Computed values

scalar-relativistic ωB97M-V run on pair of neutral Se and Y atoms in vacuum, lowest electronic state found, relative to the separated-atom limit (remark: not checked against measurements) finished: two-body interaction energy at 1.3 Å separation = 50.87 eV, two-body interaction energy at 1.4 Å separation = 33.76 eV, two-body interaction energy at 1.5 Å separation = 21.80 eV, two-body interaction energy at 1.6 Å separation = 13.34 eV, two-body interaction energy at 1.8 Å separation = 2.973 eV, two-body interaction energy at 2 Å separation = -1.961 eV
a collision-limit estimate on ωB97M-V//PBE0-D3(BJ) run on gas-phase reaction Cu(acac)(CNMe) → Cu(acac) + CNMe, CNMe: methyl isocyanide, acac: acetylacetonato (remark: not checked against measurements) finished: maximum possible log10 k∞ at 200 °C, k∞ in s⁻¹ = 0.1, maximum possible log10 k∞ at 300 °C, k∞ in s⁻¹ = 3.2, maximum possible log10 k∞ at 400 °C, k∞ in s⁻¹ = 5.4
scalar-relativistic PBE0 run on an isolated pair of neutral Kr and W atoms, lowest electronic state found, relative to the separate atoms (remark: not checked against measurements; lacks spin-orbit coupling, which matters here) finished: two-body interaction energy at 1.1 Å separation = 144.2 eV, two-body interaction energy at 1.2 Å separation = 94.91 eV, two-body interaction energy at 1.3 Å separation = 63.69 eV, two-body interaction energy at 1.4 Å separation = 42.82 eV, two-body interaction energy at 1.5 Å separation = 28.70 eV, two-body interaction energy at 1.6 Å separation = 19.27 eV
B2GP-PLYP-D3(BJ)//ωB97X-D3(BJ) run on gaseous IrF(NH2)⁺, triplet, cation of: amidofluoroiridium (remark: spin-contaminated) finished: E_elec(S = 2) − E_elec(S = 1) = 0.34 eV